Computed values

TiS2 (space group I41/amd), Sn substituting for Ti, 1 in 8 by vdW-DF3-opt1 (remark: doubtful: it includes the strain energy of another functional's geometry) => energy of substitution 3.5 eV
NbCu₂ (space group I4/mmm), (100) face, 4.1 Å film by LDA => work function φ 4.6 eV
YScRh₂Te₂ (space group P4̄m2) by r2SCAN => average volume per atom 22 Å³ per atom
Mg4SeTe3 (space group R3m), Bi substituting for Se, 1 in 4 by r²SCAN+D3(BJ) (remark: doubtful: it includes the strain energy of another functional's geometry) => energy of substitution 3.5 eV
Sc₂HfB₆ (space group P6/mmm), (101̄0) face, 4.7 Å film by HSE12 => computed bandgap energy 0.0 eV
CaMg₃ (space group P6₃/mmc), (101̄1) face, 11.8 Å film by LDA => average DOS within approximately ±0.2 eV of the Fermi level 0.681 states/eV per atom
ScHfRuCo (space group P4mm) by MACE-MPA-0 (machine-learned potential) => compression modulus 144 GPa
SmScO₃ (space group Pnma) by HLE16 => maximum local spin moment 5.571 Bohr magnetons
Mg2Zn2S3Te (space group P3m1), neutral Zn interstitial, 32-atom cell by HSE06 (remark: doubtful) => computed maximum gap around the Fermi energy 0.233 eV, total spin moment per cell 0.000 Bohr magnetons, maximum local spin moment 0.000 Bohr magnetons
CaNi₂O₅ (space group Pmmn) by r²SCAN+rVV10 => average DOS within approximately ±0.4 eV of the Fermi level 0.237 states/eV per atom, spin polarization near the Fermi level 25.09 %, maximum local spin moment 0.845 Bohr magnetons
ordered ReS₀.₅Se₁.₅ (space group P1̄) by PET-MAD-S 1.6+D3(BJ) (machine-learned potential) => compression modulus 45 GPa
LiNbFeSn (space group F-43m), (110) surface, 8.6 Å film by PBEsol => E_surf 1.9 J/m²
BaPt₂GeBi (space group P2₁/m), (100) face, 9.5 Å film by PET-OMAD-S (machine-learned potential) => E_surf 0.6 J/m²
La₂ScTiO₆ (space group P2₁/c), (010) face, 11.3 Å film by r²SCAN+D3(BJ)-ATM => maximum local spin moment 0.659 Bohr magnetons
Ge2As2Te5 (space group P-3m1), Cl substituting for Ge, 1 in 8 by SCAN (remark: doubtful: it includes the strain energy of another functional's geometry) => energy of substitution 0.2 eV
Fe₃AuN (space group Pm3̄m) by OFR2 => average volume per atom 11 Å³ per atom